First-principles data

According to DFT-PBEsol, the (1 0 0) surface plane of In2GaAs3 (#44) (thickness t = 4.2 Å) has a ⟨dNN⟩ of 2.482 Å, a distance between the top and bottom atomic planes of the slab of 2.686 Å and a minimum atomic pair distance r_min of 2.413 Å.